First-principles data

Crystal & Symmetry & Case & Functional & Remark & Result \\
\hline
CaMg3La2 & P4/mmm & on the lattice of SrMg3La2 & DFT-PBEsol & - & c-axis resistivity scaling figure of merit (ρ$_{0λ}$) 23.04 10⁻¹⁶ Ω m² \\
Li5Se & P-62m & on the lattice of Ag5Se & DFT-PBEsol & - & c-axis resistivity scaling figure of merit (ρ$_{0λ}$) 19.74 10⁻¹⁶ Ω m² \\
intermetallic ScHf$_{3}$Ta$_{2}$ & P$\bar{6}$2m & - & DFT-PBEsol & - & c-axis resistivity scaling figure of merit (ρ$_{0λ}$) 12.40 10⁻¹⁶ Ω m² \\
RuNiAgAl2 & I4mm & +2.25% biaxial strain in the (001) plane & DFT-PBEsol & - & c-axis resistivity scaling figure of merit (ρ$_{0λ}$) 15.96 10⁻¹⁶ Ω m²; strain energy E$_{s}$ 9.884 meV per atom; average in-plane normal stress (+ tensile, − compressive) 5.171 GPa \\
Nb2In & I4/mmm & - & DFT-r2SCAN & - & c-axis resistivity scaling figure of merit (ρ$_{0λ}$) 45.83 10⁻¹⁶ Ω m² \\
intermetallic Y$_{2}$NiIn & P4/mmm & - & DFT-r2SCAN & - & c-axis resistivity scaling figure of merit (ρ$_{0λ}$) 14.35 10⁻¹⁶ Ω m² \\
SrCdSi & P63/mmc & on the lattice of SrAgSi & DFT-PBEsol & - & c-axis resistivity scaling figure of merit (ρ$_{0λ}$) 79.01 10⁻¹⁶ Ω m² \\
intermetallic Ti$_{4}$RuCu & P4/mmm & constrained to the Ti$_{4}$RuAg lattice & DFT-r2SCAN & - & c-axis resistivity scaling figure of merit (ρ$_{0λ}$) 48.17 10⁻¹⁶ Ω m² \\
SrMgPd2Zn & I-4m2 & - & DFT-r2SCAN & - & c-axis resistivity scaling figure of merit (ρ$_{0λ}$) 18.11 10⁻¹⁶ Ω m² \\
barium copper gallium germanide BaCuGaGe$_{2}$ & I$\bar{4}$m2 & constrained to the BaAgGaGe$_{2}$ lattice & DFT-PBEsol & - & c-axis resistivity scaling figure of merit (ρ$_{0λ}$) 35.48 10⁻¹⁶ Ω m² \\
intermetallic Ru$_{5}$Cu & P$\bar{6}$2m & - & DFT-r2SCAN & - & c-axis resistivity scaling figure of merit (ρ$_{0λ}$) 8.644 10⁻¹⁶ Ω m² \\
TiMoC & R-3m & on the lattice of TiNbC & DFT-PBEsol & - & c-axis resistivity scaling figure of merit (ρ$_{0λ}$) 21.18 10⁻¹⁶ Ω m² \\
intermetallic IrCuZn$_{4}$ & P4/mmm & - & DFT-PBEsol & - & c-axis resistivity scaling figure of merit (ρ$_{0λ}$) 11.85 10⁻¹⁶ Ω m² \\
Ag (metallic silver) & R$\bar{3}$m & - & DFT-PBEsol & - & c-axis resistivity scaling figure of merit (ρ$_{0λ}$) 8.764 10⁻¹⁶ Ω m² \\
LaSbAs & P$\bar{6}$m2 & - & DFT-r2SCAN & - & c-axis resistivity scaling figure of merit (ρ$_{0λ}$) 20.45 10⁻¹⁶ Ω m² \\
intermetallic Mg$_{2}$AuCu$_{3}$ & R$\bar{3}$m & - & DFT-r2SCAN & - & c-axis resistivity scaling figure of merit (ρ$_{0λ}$) 9.332 10⁻¹⁶ Ω m² \\
intermetallic TiRh$_{2}$Al & P4/mmm & - & DFT-r2SCAN & doubtful & c-axis resistivity scaling figure of merit (ρ$_{0λ}$) 33.12 10⁻¹⁶ Ω m² \\
yttrium ruthenium copper carbide YRu$_{2}$Cu$_{2}$C & P4/mmm & constrained to the YRu$_{2}$Zn$_{2}$C lattice & DFT-PBEsol & - & c-axis resistivity scaling figure of merit (ρ$_{0λ}$) 13.98 10⁻¹⁶ Ω m² \\
NbNiSi & I4/mmm & - & DFT-r2SCAN & - & c-axis resistivity scaling figure of merit (ρ$_{0λ}$) 10.41 10⁻¹⁶ Ω m² \\
barium zinc silver silicide BaZn$_{2}$AgSi & I4mm & constrained to the BaMg$_{2}$AgSi lattice & DFT-PBEsol & - & c-axis resistivity scaling figure of merit (ρ$_{0λ}$) 18.48 10⁻¹⁶ Ω m² \\
SrZnSi & I41md & - & DFT-PBEsol & doubtful & c-axis resistivity scaling figure of merit (ρ$_{0λ}$) 69.36 10⁻¹⁶ Ω m² \\
calcium gold germanide CaAuGe & P6$_{3}$/mmc & - & DFT-PBEsol & - & c-axis resistivity scaling figure of merit (ρ$_{0λ}$) 8.236 10⁻¹⁶ Ω m² \\
hafnium cobalt phosphide Hf$_{4}$CoP & I422 & - & DFT-r2SCAN & - & c-axis resistivity scaling figure of merit (ρ$_{0λ}$) 16.72 10⁻¹⁶ Ω m² \\
tantalum vanadium germanide Ta$_{2}$V$_{3}$Ge & R$\bar{3}$m & - & DFT-r2SCAN & - & c-axis resistivity scaling figure of merit (ρ$_{0λ}$) 13.61 10⁻¹⁶ Ω m² \\
hexagonal Al2AgPtTi2 & P-6m2, no. 187 & - & DFT-r2SCAN & - & c-axis resistivity scaling figure of merit (ρ$_{0λ}$) 4.970 10⁻¹⁶ Ω m² \\
hafnium titanium nitride Hf$_{2}$TiN$_{2}$ & R3m & constrained to the Hf$_{2}$ZrN$_{2}$ lattice & DFT-r2SCAN & - & c-axis resistivity scaling figure of merit (ρ$_{0λ}$) 21.22 10⁻¹⁶ Ω m² \\
TaSi$_{2}$ (tantalum disilicide) & P4/nmm & - & DFT-r2SCAN & - & c-axis resistivity scaling figure of merit (ρ$_{0λ}$) 26.62 10⁻¹⁶ Ω m² \\
zirconium ruthenium palladium silicide ZrRuPdSi$_{2}$ & I$\bar{4}$m2 & - & DFT-r2SCAN & - & c-axis resistivity scaling figure of merit (ρ$_{0λ}$) 9.034 10⁻¹⁶ Ω m² \\
AlB2-type tantalum diboride & - & - & DFT-PBEsol & - & c-axis resistivity scaling figure of merit (ρ$_{0λ}$) 5.610 10⁻¹⁶ Ω m² \\
yttrium zirconium telluride YZrTe & P4/nmm & - & DFT-r2SCAN & - & c-axis resistivity scaling figure of merit (ρ$_{0λ}$) 30.72 10⁻¹⁶ Ω m² \\
barium ruthenium antimonide BaRu$_{2}$Sb$_{2}$ & I4/mmm & - & DFT-r2SCAN & - & c-axis resistivity scaling figure of merit (ρ$_{0λ}$) 25.81 10⁻¹⁶ Ω m² \\
tin carbide Sn$_{3}$C & R$\bar{3}$m & - & DFT-r2SCAN & - & c-axis resistivity scaling figure of merit (ρ$_{0λ}$) 14.02 10⁻¹⁶ Ω m² \\